DFT results

| Formula | Symmetry | Case | Theory | Mean voltage with Li down to 1.5 V [V] | Capacity for Li down to 1.5 V [mAh/g] | Change of volume with Li down to 1.5 V [%] |
|---|---|---|---|---|---|---|
| CaCu2O4 | I41/a | metal: Li, role: cathode | r2SCAN | 2.29 | 696 | 60 |